We ran GAM on a Rh-on-Si substitution in chalcopyrite magnesium silicon diphosphide (substituted fraction x = 1/10) and found that its M$_{tot}$ per cell is 0.998 μB and its largest atomic spin magnetic moment is 0.345 μB. We ran DFT (PBEsol) on a neutral La vacancy in LaSeCl (Pnma) (24-atom cell) and found that its M$_{tot}$ per cell is 1 μB and its largest atomic spin magnetic moment is 0.216 μB. When V substituting for Si in HfSiO4 (I41/amd) (1 in 8) is calculated with r2SCAN meta-GGA, the M$_{tot}$ per cell is 1 μB and the largest atomic spin magnetic moment is 0.769 μB. We ran r2SCAN meta-GGA on a Ca-on-La substitution in rhombohedral La$_{3}$YO$_{6}$ (R-3) (substituted fraction x = 1/12) and found that its M$_{tot}$ per cell is 1 μB and its largest atomic spin magnetic moment is 0.107 μB. We ran r2SCAN meta-GGA on a Cl-on-Se substitution (site 2 of 3) in hexagonal La$_{3}$MnGaSe$_{7}$ (P6$_{3}$) (substituted fraction x = 1/28) (remark: not the ground state) and found that its M$_{tot}$ per cell is 19 μB and its largest atomic spin magnetic moment is 4.436 μB. We ran HSE06 hybrid DFT on Cu substituting for V in α-V2O5 (Pmmn) (1 in 8) and found that its M$_{tot}$ per cell is 2 μB. When a F-on-O substitution in trigonal SrRuTeO$_{6}$ (P312) (substituted fraction x = 1/18) is calculated with r2SCAN meta-GGA, the M$_{tot}$ per cell is 5 μB and the largest atomic spin magnetic moment is 1.147 μB. We ran SCAN on a neutral Sb-site vacancy (site 5 of 6) in monoclinic InAl$_{5}$Sb$_{6}$ (Pm) (24 atoms/cell) (remark: doubtful) and found that its M$_{tot}$ per cell is 0.334 μB and its largest atomic spin magnetic moment is 0.033 μB. When a neutral N-site vacancy in orthorhombic H$_{2}$HgNCl (Pmma) (40 atoms/cell) is calculated with EV93, the M$_{tot}$ per cell is 0.998 μB and the largest atomic spin magnetic moment is 0.154 μB. We ran BEEF-vdW on an In-on-Cd substitution (site 5 of 5) in orthorhombic Cd$_{5}$ZnSe$_{5}$Te (Pmm2) (substituted fraction x = 1/10) (remark: doubtful) and found that its M$_{tot}$ per cell is 0.168 μB and its largest atomic spin magnetic moment is 0.037 μB. We ran N12 on a neutral Ca-site vacancy in monoclinic CaB$_{2}$S$_{4}$ (Cc) (42 atoms/cell) (remark: doubtful) and found that its M$_{tot}$ per cell is 0.105 μB and its largest atomic spin magnetic moment is 0.040 μB. We ran r2SCAN meta-GGA on a neutral Cd-site vacancy (site 2 of 3) in trigonal Cd$_{3}$Hg$_{3}$SeTe$_{5}$ (P3m1) (36 atoms/cell) (remark: doubtful: the moment doesn't fit the electron count, so bands are partly filled on this k-mesh) and found that its M$_{tot}$ per cell is 0.879 μB and its largest atomic spin magnetic moment is 0.111 μB. We ran optPBE-vdW on Fe substituting for Mo (next to 4 Mo and 4 W) in WMo3 (Fm-3m) (4.17% Fe) (remark: doubtful: the moment doesn't fit the electron count, so bands are partly filled on this k-mesh) and found that its M$_{tot}$ per cell is 2.982 μB and its largest atomic spin magnetic moment is 2.291 μB. We ran r2SCAN meta-GGA on a neutral native As interstitial in monoclinic K$_{2}$PtAs$_{2}$ (C2/c) (30 atoms/cell) and found that its M$_{tot}$ per cell is 1 μB and its largest atomic spin magnetic moment is 0.151 μB. When Te substituting for I in La2GeI2 (R-3m) (7.14% Te) is calculated with rev-vdW-DF2 (remark: doubtful), the M$_{tot}$ per cell is 0.206 μB and the largest atomic spin magnetic moment is 0.011 μB. When neutral antisite Ti on the Sc sublattice in orthorhombic LiScTi$_{2}$O$_{6}$ (Pmc2$_{1}$) (40 atoms/cell) is calculated with r2SCAN+D3(BJ)-ATM, the M$_{tot}$ per cell is 1 μB and the largest atomic spin magnetic moment is 0.673 μB. We ran DFT (PBEsol) on a neutral At-site vacancy in monoclinic MgH$_{4}$O$_{2}$At$_{2}$ (C2/m) (36 atoms/cell) (remark: doubtful: the moment doesn't fit the electron count, so bands are partly filled on this k-mesh) and found that its M$_{tot}$ per cell is 0.778 μB and its largest atomic spin magnetic moment is 0.042 μB. We ran r2SCAN meta-GGA on a neutral native Al interstitial in trigonal TlMnAlF$_{6}$ (P312) (27 atoms/cell) and found that its M$_{tot}$ per cell is 14 μB and its largest atomic spin magnetic moment is 4.367 μB. When a Rh-on-Ni substitution in wolframite-type nickel(II) molybdate (substituted fraction x = 1/4) is calculated with r2SCAN+rVV10 (remark: not the ground state), the M$_{tot}$ per cell is 5 μB and the largest atomic spin magnetic moment is 1.612 μB. We ran r2SCAN meta-GGA on an Y-on-Ba substitution in cubic LiBa$_{4}$Sb$_{3}$O$_{12}$ (Im-3m) (substituted fraction x = 1/8) (remark: doubtful) and found that its M$_{tot}$ per cell is 0.404 μB and its largest atomic spin magnetic moment is 0.017 μB. We ran PBEsol+U on a vanadium-on-Hf substitution in tetragonal Ba$_{3}$Hf$_{2}$O$_{7}$ (I4/mmm) (substituted fraction x = 1/4) (remark: doubtful) and found that its M$_{tot}$ per cell is 1 μB. We ran r2SCAN+rVV10 on Te substituting for I in PbBrI (R-3m) (1 in 8) and found that its M$_{tot}$ per cell is 1 μB and its largest atomic spin magnetic moment is 0.365 μB. We ran AM05 on a neutral Zr-on-Ag antisite (site 1 of 2) in K2Ag2ZrS4 (C2) (36-atom cell) and found that its M$_{tot}$ per cell is 1 μB and its largest atomic spin magnetic moment is 0.359 μB. We ran DFT (PBEsol) on P substituting for Fe in LiLa2FeO6 (R-3) (1 in 4) (remark: not the ground state) and found that its M$_{tot}$ per cell is 9 μB and its largest atomic spin magnetic moment is 2.224 μB.